Simulation summary

0.25 ML O(hcp)/Ru(0001)-(2×2), C atom (in C2H5; bonded to 3 H and C) of the adsorbed product of the step ZnEt2 → ZnEt* + Et*, surface coverage 0.99 nm⁻² by r²SCAN+rVV10 (remark: the product may have lower forms) => shortest C–H bond length 1.09 Å, longest C-H bond distance 1.13 Å, C–C bond length 1.51 Å, perpendicular height above the outermost heavy atom of the adsorbate-free substrate 1.5 Å
clean Cu(111), C atom (bonded to 3 H and N; one of 6 alike) of intact adsorbed HfCp(NMe2)3, surface coverage 0.67 nm⁻² by r²SCAN+rVV10 => shortest C–H bond length 1.09 Å, longest C-H bond distance 1.10 Å, carbon–nitrogen bond length 1.46 Å, perpendicular height above the outermost heavy atom of the adsorbate-free substrate 2.9 Å